## PbMn₂Cl₆ in P-31m
HISS results
calculated band gap: 4.83 eV

## Mn₆Co₅Pt (001) in Immm, 12.1 Å thick film
HISS results
calculated band gap: 0.00 eV

## antimony oxysulfide (110) in Cmc2₁, 3.7 Å thick film
HSE06 results
calculated band gap: 2.30 eV

## Mn4AlSnC2 in P-6m2, (11-20) surface, 4.4 Å film
HISS results
remark: not the ground state
calculated band gap: 0.00 eV

## InAl₂NP₂ (100) in Imm2, 5.6 Å thick film
HSE06 results
calculated band gap: 1.70 eV

## CaNiCN (100) in P4/nmm, 8.6 Å thick film
r2SCAN results
calculated band gap: 0.00 eV

## Cd₄ZnSe₂Te₃ (010) in Imm2, 4.4 Å thick film
PBEsol results
calculated band gap: 1.70 eV

## Zr₂B in R3m
vdW-DF3-opt1 results
calculated band gap: 0.00 eV

## MgAl₂SnO₆ in R3
LDA results
calculated band gap: 3.32 eV

## Hf3Rh2PdAl3 in P-62m
HSE06 results
calculated band gap: 0.00 eV

## Ga₄NP₂As in Cm
HSE06 results
calculated band gap: 0.46 eV

## Pb₆Se₃STe₂ in C2
HSE06 results
calculated band gap: 0.79 eV

## Sr₆GeN₂ (010) in C2/m, 7.9 Å thick film
PBEsol results
calculated band gap: 0.00 eV

## HfTaN₂ (10-10) in P-3m1, 5.2 Å thick film
HSE12s results
calculated band gap: 0.00 eV

## thallium hexafluorogermanate (11-20) in P-3m1, 8.7 Å thick film
r2SCAN results
calculated band gap: 5.27 eV

## ZrAgAl in Cmcm, (100) surface, 9.3 Å film
r²SCAN-L results
calculated band gap: 0.00 eV

## Lu₂ZrTiO₇ in Imma
HSE06 results
calculated band gap: 4.12 eV

## AgHg₂GaSe₃S in Cm
TASK results
calculated band gap: 0.76 eV

## Hf₂NbVN₄ (010) in Cm, 6.2 Å thick film
HSE06 results
calculated band gap: 0.00 eV

## HfHgGa₂ in C2/m
PBEsol results
calculated band gap: 0.00 eV

## Co₄PtNi in P6/mmm
PBEsol results
calculated band gap: 0.00 eV

## MgHfAs₂ (11-20) in R3m, 9.5 Å thick film
PBEsol results
calculated band gap: 0.00 eV

## AuAgSb in F-43m
optB86b-vdW results
calculated band gap: 0.00 eV

## Hf₃TiS₃Se₅ in Pm, 2D sheet, 1L
HISS results
calculated band gap: 1.37 eV